First-principles data

When NiPt₂O₆ (nickel platinum oxide) (P-31m, #162) is calculated with r²SCAN+U, the mean phonon frequency (Ni) is 194 cm-1, the mean phonon frequency (Pt) is 198 cm-1 and the mean phonon frequency (O) is 482 cm-1.
When monoclinic AlNbO₄ is calculated with r²SCAN, the mean phonon frequency (Al) is 408 cm-1, the mean phonon frequency (Nb) is 282 cm-1 and the mean phonon frequency (O) is 479 cm-1.
We ran r²SCAN on CdGaON (Pca2₁, #29) and found that its mean phonon frequency (Cd) is 124 cm-1, its mean phonon frequency (Ga) is 238 cm-1, its mean phonon frequency (O) is 404 cm-1 and its mean phonon frequency (N) is 578 cm-1.
We ran r²SCAN on YbZn₂P₂ (ytterbium zinc phosphide) (P-3m1, #164) and found that its mean phonon frequency is 180 cm-1, its Debye temperature of the mean phonon frequency is 346 K, its widest phonon gap is 47 cm-1, its zero point energy is 33.5 meV/atom and its isochoric specific heat at 298 K is 0.316 J/(g K).
We ran r²SCAN on Li₆Sr₃Nb₂O₁₁ (lithium strontium niobium oxide) (Pmma, #51) and found that its mean phonon frequency (Li) is 400 cm-1, its mean phonon frequency (Sr) is 150 cm-1, its mean phonon frequency (Nb) is 258 cm-1 and its mean phonon frequency (O) is 402 cm-1.
We ran r²SCAN on ZrSi₂ (zirconium silicide) (Pnma, #62) and found that its mean phonon frequency (Zr) is 185 cm-1 and its mean phonon frequency (Si) is 287 cm-1.
We ran r²SCAN on CrV4S8 (P63/mmc) and found that its mean phonon frequency is 283 cm-1, its Debye temperature of the mean phonon frequency is 543 K, its widest phonon gap is 0 cm-1, its zero point energy is 52.7 meV/atom and its isochoric specific heat at 298 K is 0.537 J/(g K).
We ran r²SCAN on ZnGaAsS (R3m) and found that its mean phonon frequency (Zn) is 140 cm-1, its mean phonon frequency (Ga) is 184 cm-1, its mean phonon frequency (As) is 194 cm-1 and its mean phonon frequency (S) is 258 cm-1.
When RbCo₂Se₃ (rubidium cobalt selenide) (Cmcm, #63) is calculated with r²SCAN, the mean phonon frequency is 140 cm-1, the Debye temperature of the mean phonon frequency is 269 K, the widest phonon gap is 8 cm-1, the zero point energy is 26.1 meV/atom and the isochoric specific heat at 298 K is 0.323 J/(g K).
We ran r²SCAN+rVV10 on K₂Na(CO₃)(HCO₃)·2H₂O (Pnma, #62) and found that its mean phonon frequency (K) is 129 cm-1, its mean phonon frequency (Na) is 193 cm-1, its mean phonon frequency (H) is 1670 cm-1, its mean phonon frequency (C) is 995 cm-1 and its mean phonon frequency (O) is 452 cm-1.
When Ba₂MgSbAs (Cmc2₁, #36) is calculated with r²SCAN+rVV10, the mean phonon frequency (Ba) is 81 cm-1, the mean phonon frequency (Mg) is 206 cm-1, the mean phonon frequency (Sb) is 98 cm-1 and the mean phonon frequency (As) is 122 cm-1.
We ran r²SCAN on BaCa₄Co₂N₄ (barium calcium cobalt nitride) (P4/ncc, #130) and found that its mean phonon frequency (Ba) is 83 cm-1, its mean phonon frequency (Ca) is 209 cm-1, its mean phonon frequency (Co) is 210 cm-1 and its mean phonon frequency (N) is 405 cm-1.
When LuBi₂O₄I (P4/mmm, #123) is calculated with r²SCAN, the mean phonon frequency (Lu) is 115 cm-1, the mean phonon frequency (Bi) is 114 cm-1, the mean phonon frequency (O) is 385 cm-1 and the mean phonon frequency (I) is 74 cm-1.
When BiIrO₄ (bismuth iridium oxide) (C2/c, #15) is calculated with r²SCAN, the mean phonon frequency is 338 cm-1, the Debye temperature of the mean phonon frequency is 648 K, the widest phonon gap is 9 cm-1, the zero point energy is 62.9 meV/atom and the isochoric specific heat at 298 K is 0.251 J/(g K).
When Ag₂HgSnTe₃S (Cm, #8) is calculated with r²SCAN+rVV10, the mean phonon frequency (Ag) is 76 cm-1, the mean phonon frequency (Hg) is 55 cm-1, the mean phonon frequency (Sn) is 129 cm-1, the mean phonon frequency (Te) is 106 cm-1 and the mean phonon frequency (S) is 233 cm-1.
We ran r²SCAN on Dy3NiGaSe7 (P63) and found that its mean phonon frequency (Dy) is 93 cm-1, its mean phonon frequency (Ni) is 138 cm-1, its mean phonon frequency (Ga) is 186 cm-1 and its mean phonon frequency (Se) is 144 cm-1.